amorphous oxide with a metal composition of In:Ga:Zn = 2:3:1, O atom (bonded to 1 In and 2 Ga; 2.65 Å from the defect) at interstitial H (charge -1; as a hydroxyl; nearest metals In at 2.6 Å, Ga at 2.6 Å, In at 2.7 Å, Ga at 2.8 Å and In at 2.8 Å); HSE06 on r²SCAN geometries (remark: such values missed their lab check; a learned potential made the glass; metals trap two of the electrons, and in HSE06 such forms are almost never as stable as charge +1; includes a lasting rearrangement of the glass); ¹⁷O QCC (C_Q) 5.70 MHz
amorphous oxide with a metal composition of In:Ga:Zn = 1:4:1, O atom (bonded to 3 Ga; 2.56 Å from the defect) at an O vacancy holding one H (charge +1; as H on metal; the missing O was bonded to 2 Ga and 1 Zn; nearest metals Zn at 1.6 Å, Ga at 1.7 Å, Ga at 3.1 Å, Ga at 3.1 Å and Ga at 3.3 Å); r2SCAN (remark: such values missed their lab check; a learned potential made the glass); ¹⁷O QCC (C_Q) 5.45 MHz; electric field gradient asymmetry parameter 0.38
a-GaZnO (Ga:Zn = 1:1), O atom (bonded to 2 Ga and 1 Zn; to 1 Ga and 2 Zn without the defect; 1.81 Å from the defect) at an O vacancy with one H 2.8 Å away (charge -1; as H on metal; the missing O was bonded to 2 Ga and 1 Zn; the metals nearest to the vacant site are Ga at 1.5 Å, Zn at 1.9 Å, Ga at 2.1 Å, Zn at 3.3 Å and Ga at 3.4 Å); r2SCAN (remark: such values missed their lab check; a learned potential made the glass; metals trap two of the electrons); ¹⁷O QCC (C_Q) 4.50 MHz; electric field gradient asymmetry parameter 0.23
amorphous In-Ga-Zn oxide (In:Ga:Zn = 3:2:1), O atom (bonded to 2 In and 1 Ga; 3.27 Å from the defect) at an O vacancy holding two H (charge 0; as two H on metals; the missing O was bonded to 2 In and 1 Ga; nearest metals Ga at 2.0 Å, In at 2.0 Å, In at 2.2 Å, Ga at 3.2 Å and Ga at 3.4 Å); HSE06 on r²SCAN geometries (remark: such values missed their lab check; a learned potential made the glass); ¹⁷O QCC (C_Q) 5.96 MHz